CuP2O6 in C2/c, (110) surface | r2SCAN meta-GGA | ionization potential 8.7 eV
Zn2GeS4 in #121 | r2SCAN meta-GGA | κL along a at room temperature (BTE, r2SCAN) 10.41 W/m-K | lattice thermal cond. κ_latt ∥ b (T = 300 K, r2SCAN, Boltzmann eq.) 10.41 W/m-K | c-axis phonon thermal conductivity κph at room temperature (Boltzmann transport equation, r²SCAN meta-GGA) 16.80 W/m-K | thermal-conductivity-weighted median phonon mean free path at room temperature from r2SCAN BTE calculations 156.2 nm | κL (avg., isotopically pure, 300 K, r2SCAN-BTE) 13.12 W/m-K | r2SCAN BTE 4ph share of heat-carrying phonon scattering at room temperature 9.7 %